Cs<sub>2</sub>P<sub>2</sub>S<sub>6</sub> (Immm, No. 71) | r2SCAN + spin-orbit coupling | valence-band spin-splitting energy 0.00 meV | linear-in-k valence-band spin-splitting parameter 0.00 eV Å | magnitude of the conduction-band spin splitting 0.00 meV | spin-splitting coefficient α<sub>CB</sub> 0.00 eV Å
Y2(CN2)3 (C2/m) | r2SCAN + spin-orbit coupling | valence-band spin-splitting energy 0.00 meV | linear-in-k valence-band spin-splitting parameter 0.00 eV Å | magnitude of the conduction-band spin splitting 0.00 meV | spin-splitting coefficient α<sub>CB</sub> 0.00 eV Å
Br<sub>3</sub>Cs<sub>2</sub>FPd (Amm2, No. 38) | r2SCAN + spin-orbit coupling | valence-band spin-splitting energy 11 meV | linear-in-k valence-band spin-splitting parameter 0.10 eV Å | magnitude of the conduction-band spin splitting 0.00 meV
Na<sub>3</sub>VO<sub>2</sub>(HIO<sub>6</sub>)·5H<sub>2</sub>O (P-1, No. 2) | r2SCAN + spin-orbit coupling | valence-band spin-splitting energy 0.00 meV | linear-in-k valence-band spin-splitting parameter 0.00 eV Å | magnitude of the conduction-band spin splitting 0.00 meV | spin-splitting coefficient α<sub>CB</sub> 0.00 eV Å
Br<sub>6</sub>InNaTl<sub>2</sub> (R-3, No. 148) | r2SCAN + spin-orbit coupling | valence-band spin-splitting energy 0.00 meV | linear-in-k valence-band spin-splitting parameter 0.00 eV Å | magnitude of the conduction-band spin splitting 0.00 meV | spin-splitting coefficient α<sub>CB</sub> 0.00 eV Å
Cs2SrV2O7 (C2/c) | r2SCAN + spin-orbit coupling | valence-band spin-splitting energy 0.00 meV | linear-in-k valence-band spin-splitting parameter 0.00 eV Å | magnitude of the conduction-band spin splitting 0.00 meV | spin-splitting coefficient α<sub>CB</sub> 0.00 eV Å
C<sub>12</sub>H<sub>16</sub>N<sub>6</sub>O<sub>6</sub> (P2<sub>1</sub>/c, No. 14) | r2SCAN + spin-orbit coupling | valence-band spin-splitting energy 0.00 meV | linear-in-k valence-band spin-splitting parameter 0.00 eV Å | magnitude of the conduction-band spin splitting 0.00 meV | spin-splitting coefficient α<sub>CB</sub> 0.00 eV Å
Cd<sub>3</sub>Na<sub>2</sub>O<sub>10</sub>Si<sub>3</sub> (C2/c, No. 15) | r2SCAN + spin-orbit coupling | valence-band spin-splitting energy 0.00 meV | linear-in-k valence-band spin-splitting parameter 0.00 eV Å | magnitude of the conduction-band spin splitting 0.00 meV | spin-splitting coefficient α<sub>CB</sub> 0.00 eV Å
CsF<sub>6</sub>LiPb (P312, No. 149) | r2SCAN + spin-orbit coupling | valence-band spin-splitting energy 2 meV | magnitude of the conduction-band spin splitting 0.00 meV
Ac<sub>2</sub>Br<sub>8</sub>Sn (C2/m, No. 12) | r2SCAN + spin-orbit coupling | valence-band spin-splitting energy 0.00 meV | linear-in-k valence-band spin-splitting parameter 0.00 eV Å | magnitude of the conduction-band spin splitting 0.00 meV | spin-splitting coefficient α<sub>CB</sub> 0.00 eV Å
As<sub>4</sub>BeSn<sub>2</sub>Zn (I-42m, No. 121) | r2SCAN + spin-orbit coupling | valence-band spin-splitting energy 0.00 meV | linear-in-k valence-band spin-splitting parameter 0.14 eV Å | magnitude of the conduction-band spin splitting 2 meV | spin-splitting coefficient α<sub>CB</sub> 0.25 eV Å
CsAg2TaS4 (Ama2) | r2SCAN + spin-orbit coupling | valence-band spin-splitting energy 24 meV | magnitude of the conduction-band spin splitting 46 meV | spin-splitting coefficient α<sub>CB</sub> 0.19 eV Å
InTe (indium monotelluride) (P6<sub>3</sub>/mmc, No. 194) | r2SCAN + spin-orbit coupling | valence-band spin-splitting energy 0.00 meV | linear-in-k valence-band spin-splitting parameter 0.00 eV Å | magnitude of the conduction-band spin splitting 0.00 meV | spin-splitting coefficient α<sub>CB</sub> 0.00 eV Å
GeBr<sub>2</sub> (germanium dibromide) (Cmce, No. 64) | r2SCAN + spin-orbit coupling | valence-band spin-splitting energy 0.00 meV | linear-in-k valence-band spin-splitting parameter 0.00 eV Å | magnitude of the conduction-band spin splitting 0.00 meV | spin-splitting coefficient α<sub>CB</sub> 0.00 eV Å
Cs<sub>6</sub>SeTe<sub>2</sub> (Immm, No. 71) | r2SCAN + spin-orbit coupling | valence-band spin-splitting energy 0.00 meV | linear-in-k valence-band spin-splitting parameter 0.00 eV Å | magnitude of the conduction-band spin splitting 0.00 meV | spin-splitting coefficient α<sub>CB</sub> 0.00 eV Å
F<sub>12</sub>SrV<sub>2</sub> (P-4m2, No. 115) | r2SCAN + spin-orbit coupling | valence-band spin-splitting energy 0.00 meV | magnitude of the conduction-band spin splitting 0.00 meV
LiO<sub>6</sub>TeV (P-31c, No. 163) | r2SCAN + spin-orbit coupling | valence-band spin-splitting energy 0.00 meV | linear-in-k valence-band spin-splitting parameter 0.00 eV Å | magnitude of the conduction-band spin splitting 0.00 meV | spin-splitting coefficient α<sub>CB</sub> 0.00 eV Å
O<sub>6</sub>PoRb<sub>2</sub>Tl<sub>2</sub> (C2/m, No. 12) | r2SCAN + spin-orbit coupling | valence-band spin-splitting energy 0.00 meV | linear-in-k valence-band spin-splitting parameter 0.00 eV Å | magnitude of the conduction-band spin splitting 0.00 meV | spin-splitting coefficient α<sub>CB</sub> 0.00 eV Å
AsO<sub>6</sub>SrTa (P312, No. 149) | r2SCAN + spin-orbit coupling | valence-band spin-splitting energy 29 meV | linear-in-k valence-band spin-splitting parameter 0.13 eV Å | magnitude of the conduction-band spin splitting 0.00 meV | spin-splitting coefficient α<sub>CB</sub> 0.06 eV Å
Cl<sub>4</sub>PdS (C2/c, No. 15) | r2SCAN + spin-orbit coupling | valence-band spin-splitting energy 0.00 meV | linear-in-k valence-band spin-splitting parameter 0.00 eV Å | magnitude of the conduction-band spin splitting 0.00 meV | spin-splitting coefficient α<sub>CB</sub> 0.00 eV Å
AcKTe<sub>2</sub> (P6<sub>3</sub>/mmc, No. 194) | r2SCAN + spin-orbit coupling | valence-band spin-splitting energy 0.00 meV | linear-in-k valence-band spin-splitting parameter 0.00 eV Å | magnitude of the conduction-band spin splitting 0.00 meV | spin-splitting coefficient α<sub>CB</sub> 0.00 eV Å
Ba<sub>3</sub>MgO<sub>9</sub>Pa<sub>2</sub> (P-3m1, No. 164) | r2SCAN + spin-orbit coupling | valence-band spin-splitting energy 0.00 meV | linear-in-k valence-band spin-splitting parameter 0.00 eV Å | magnitude of the conduction-band spin splitting 0.00 meV | spin-splitting coefficient α<sub>CB</sub> 0.00 eV Å
AgCd<sub>2</sub>Cl<sub>8</sub>Tl (P2/m, No. 10) | r2SCAN + spin-orbit coupling | valence-band spin-splitting energy 0.00 meV | linear-in-k valence-band spin-splitting parameter 0.00 eV Å | magnitude of the conduction-band spin splitting 0.00 meV | spin-splitting coefficient α<sub>CB</sub> 0.00 eV Å
CsRbCdSn (P21/m) | r2SCAN + spin-orbit coupling | valence-band spin-splitting energy 0.00 meV | linear-in-k valence-band spin-splitting parameter 0.00 eV Å | magnitude of the conduction-band spin splitting 0.00 meV | spin-splitting coefficient α<sub>CB</sub> 0.00 eV Å
CH<sub>8</sub>N<sub>3</sub>O<sub>3</sub>P (P2<sub>1</sub>, No. 4) | r2SCAN + spin-orbit coupling | valence-band spin-splitting energy 0.00 meV | magnitude of the conduction-band spin splitting 0.00 meV
ordered Cs<sub>1.5</sub>Rb<sub>0.5</sub>AgAs (Pm, No. 6) | r2SCAN + spin-orbit coupling | valence-band spin-splitting energy 0.00 meV | linear-in-k valence-band spin-splitting parameter 0.06 eV Å | magnitude of the conduction-band spin splitting 0.00 meV
ordered Rb<sub>0.25</sub>K<sub>0.5</sub>Na<sub>0.25</sub>H (Cmcm, No. 63) | r2SCAN + spin-orbit coupling | valence-band spin-splitting energy 0.00 meV | linear-in-k valence-band spin-splitting parameter 0.00 eV Å | magnitude of the conduction-band spin splitting 0.00 meV | spin-splitting coefficient α<sub>CB</sub> 0.00 eV Å
Cl<sub>2</sub>La<sub>2</sub>OSe (Pmc2<sub>1</sub>, No. 26) | r2SCAN + spin-orbit coupling | valence-band spin-splitting energy 0.00 meV | magnitude of the conduction-band spin splitting 0.00 meV
ordered Ba<sub>0.5</sub>Sr<sub>1.5</sub>Sn (Pmc2<sub>1</sub>, No. 26) | r2SCAN + spin-orbit coupling | valence-band spin-splitting energy 0.00 meV | linear-in-k valence-band spin-splitting parameter 0.12 eV Å | magnitude of the conduction-band spin splitting 0.00 meV | spin-splitting coefficient α<sub>CB</sub> 0.11 eV Å
Br<sub>5</sub>LiSnTl<sub>2</sub> (Cmc2<sub>1</sub>, No. 36) | r2SCAN + spin-orbit coupling | valence-band spin-splitting energy 0.00 meV | magnitude of the conduction-band spin splitting 9 meV | spin-splitting coefficient α<sub>CB</sub> 0.15 eV Å
Ba<sub>2</sub>LaO<sub>6</sub>Ta (C2/m, No. 12) | r2SCAN + spin-orbit coupling | valence-band spin-splitting energy 0.00 meV | linear-in-k valence-band spin-splitting parameter 0.00 eV Å | magnitude of the conduction-band spin splitting 0.00 meV | spin-splitting coefficient α<sub>CB</sub> 0.00 eV Å
C<sub>15</sub>H<sub>14</sub>F<sub>2</sub>N<sub>2</sub>Si (P-1, No. 2) | r2SCAN + spin-orbit coupling | valence-band spin-splitting energy 0.00 meV | linear-in-k valence-band spin-splitting parameter 0.00 eV Å | magnitude of the conduction-band spin splitting 0.00 meV | spin-splitting coefficient α<sub>CB</sub> 0.00 eV Å